First-principles data

| compound | space group | case | theory | remark | result |
|---|---|---|---|---|---|
| Al3AgBa | I4mm | - | r2SCAN | - | electronic density of states near the Fermi level (within about 0.4 eV) 0.424 states/eV per atom |
| Mo2W5Ta | I4/mmm | neutral Mo antisite on the W site (next to 8 W), 32-site supercell | PBEsol | - | electronic density of states near the Fermi level (within about 0.4 eV) 0.453 states/eV per atom |
| MgTaN2 | I41/amd | (101) surface, 3.8 Å film | HSEsol+SOC | - | CBM depth below vacuum 2.83 eV |
| Rh3Ta4 | P6/mmm | - | r2SCAN | doubtful: the average over energy may be far from the value at the Fermi level itself, and can even change the other way | electronic density of states near the Fermi level (within about 0.4 eV) 0.723 states/eV per atom |
| Mn4FePtNi4 | P4/m | (110) surface, 9.4 Å film | PBEsol | - | theoretical band gap 0.00 eV |
| Ti2Zr2N3 (001) | C2/m | 10.2 Å thick layer | HSE06 | doubtful: it includes the strain energy of another functional's geometry | surface energy γ 2.09 J/m^2 |
| Cu2SrO3 | Pmmn | H substitutional on O (6-fold site), 1 out of 24 | SOGGA | doubtful: it includes the strain energy of another functional's geometry | substitutional energy 2.52 eV |
| Nb4TaZrN6 | P3m1 | neutral Nb-site vacancy (site 3 of 4), 48-site supercell | r2SCAN | - | electronic density of states near the Fermi level (within about 0.4 eV) 0.281 states/eV per atom |